DFT results

We ran DFT-PBEsol on the neutral point defect H_i in CaMnOS (Cmc21) (32 atoms per supercell, pure elements as reference) (remark: not the ground state) and found that its formation energy is 0.11 eV. We ran r2SCAN+SOC on the neutral point defect V_Y in Y3Rh3In2 (P63/mcm) (32 atoms per supercell, pure elements as reference) (remark: doubtful: it includes the strain energy of another functional's geometry) and found that its formation energy is 3.38 eV. We ran r2SCAN-L on the neutral point defect V_Ga (site 2 of 2) in InGa3N2As2 (Cmm2) (32 atoms per supercell, pure elements as reference) (remark: doubtful: it includes the strain energy of another functional's geometry) and found that its formation energy is 0.75 eV. When a neutral Se-on-S antisite (site 2 of 4) in Pb4S3Se (P-1) (32-atom cell, from the pure elements) is calculated with r2SCAN+rVV10, the formation energy is 0.16 eV. We ran MACE-MPA-0 (machine-learned potential) on the neutral point defect V_Ti (next to 3 C and 3 N) in Ti8C4N3O (R-3m) (32 atoms per supercell, pure elements as reference) and found that its formation energy is 5.89 eV. We ran DFT-PBEsol on the neutral point defect V_O (next to 2 Zn) in Sr2ZnO3 (Immm) (30 atoms per supercell, pure elements as reference) and found that its formation energy is 4.22 eV. When the neutral point defect V_Ru in YRuP (P-62m) (27 atoms per supercell, pure elements as reference) is calculated with DFT-PBEsol, the formation energy is 1.07 eV. When the neutral point defect V_Ta in TiTaWRu (P4mm) (32 atoms per supercell, pure elements as reference) is calculated with MACE-MPA-0 (machine-learned potential), the formation energy is 4.04 eV. We ran DFT-r2SCAN on the neutral point defect Sn_Al (site 2 of 2) in Hf12Al3Sn (P4/mmm) (32 atoms per supercell, pure elements as reference) and found that its formation energy is -0.02 eV. When the neutral point defect V_Ru (site 1 of 4) in Ta2WRu9 (P4/mmm) (48 atoms per supercell, pure elements as reference) is calculated with r2SCAN+SOC (remark: doubtful: it includes the strain energy of another functional's geometry), the formation energy is 2.49 eV. When the neutral point defect Mg_Pd in Mg3Pd2AuGa3 (P-62m) (27 atoms per supercell, pure elements as reference) is calculated with DFT-PBEsol, the formation energy is 1.59 eV. When a neutral Rh-on-Sc antisite (next to 4 Al, 4 Rh and 6 Sc) in Sc3Rh2Al (P4/mmm) (24-atom cell, from the pure elements) is calculated with DFT-PBEsol, the formation energy is 0.54 eV. When the neutral point defect Cs_i in Cs2BiCl5 (I4mm) (32 atoms per supercell, pure elements as reference) is calculated with PBEsol+D3 (remark: doubtful: it includes the strain energy of another functional's geometry), the formation energy is -1.27 eV. When the neutral point defect As_Sb (site 2 of 2) in Al4As3Sb (P3m1) (64 atoms per supercell, pure elements as reference) is calculated with DFT-PBEsol, the formation energy is -0.83 eV. We ran DFT (LDA) on a neutral Ba vacancy (13-fold site) in Ba2S (P4/nmm) (24-atom cell, S-rich) (remark: doubtful: it includes the strain energy of another functional's geometry) and found that its formation energy is -0.43 eV. When the neutral point defect As_Te in Cu3AsTe4 (I-42m) (32 atoms per supercell, pure elements as reference) is calculated with DFT-r2SCAN, the formation energy is 0.46 eV. When the neutral point defect Li_i in B5PAs3Sb (R3m) (40 atoms per supercell, pure elements as reference) is calculated with revTPSS (remark: doubtful: it includes the strain energy of another functional's geometry), the formation energy is 0.98 eV. When the neutral point defect B_i in NaBa2Ta3O9 (P-3m1) (30 atoms per supercell, pure elements as reference) is calculated with DFT-r2SCAN, the formation energy is 3.88 eV. We ran DFT-HSE06 on the neutral point defect V_C in Zr4CuC2N (R-3m) (32 atoms per supercell, pure elements as reference) (remark: doubtful: it includes the strain energy of another functional's geometry) and found that its formation energy is 2.27 eV. When the neutral point defect V_In in NbPt6In (P4/mmm) (32 atoms per supercell, pure elements as reference) is calculated with DFT-PBEsol, the formation energy is 2.25 eV. We ran SevenNet-0 (machine-learned potential) on the neutral point defect Sc_Ru (site 2 of 3) in Sc6Ru5Ge (Immm) (24 atoms per supercell, pure elements as reference) and found that its formation energy is 1.33 eV. We ran OFR2 on a neutral Zn vacancy (site 3 of 5) in MgZn5S2Se4 (Cm) (24-atom cell, from the pure elements) (remark: doubtful: it includes the strain energy of another functional's geometry) and found that its formation energy is 3.96 eV. When the neutral point defect V_Ag (site 2 of 4) in Ca3Ag8Ga (Cm) (36 atoms per supercell, pure elements as reference) is calculated with DFT (LDA) (remark: doubtful: it includes the strain energy of another functional's geometry), the formation energy is 1.18 eV. When the neutral point defect Cu_i in CaMg2Cu2 (I4/mmm) (25 atoms per supercell, pure elements as reference) is calculated with DFT-HSE06 (remark: doubtful: it includes the strain energy of another functional's geometry), the formation energy is 1.08 eV.